Calculated properties

hybrid DFT (HSE06) run on HfMoZrCN2 (Cmcm, orthorhombic) (remark: doubtful: the cell and its end members may not have kept one structure) finished: energy of mixing from Hf2ZrCN2 and Mo2ZrCN2 in the I4/mmm structure = 0.846 meV/atom